Simulation summary

Compound & Symmetry & Functional & Shortest bond length from Na to its first coordination sphere [Å] & Longest Na–neighbour distance in the first coordination sphere [Å] \\
\hline
Na$_{3}$CrH$_{6}$ & C2/m, #12 & HSE06 & 2.193 & 2.453 \\
ordered Rb$_{0.4}$Na$_{0.6}$Br & C2/m, #12 & r2SCAN & 2.842 & 3.060 \\